First-principles data

formula	case	functional	remark	¹⁷O NMR quadrupolar coupling parameter C_Q [MHz]	ηQ
amorphous InGaZnO4 of low density (5.24 g/cm³)	O atom (bonded to 1 Ga and 2 Zn; 2.85 Å from the defect) at interstitial H (charge -1; as a hydroxyl; nearest metals Zn at 2.4 Å, Zn at 2.4 Å, Ga at 2.7 Å, In at 3.0 Å and Zn at 3.4 Å)	r2SCAN meta-GGA	such values missed their lab check; a learned potential made the glass; metals trap two of the electrons, and in HSE06 such forms are almost never as stable as charge +1; includes a lasting rearrangement of the glass	5.34	0.48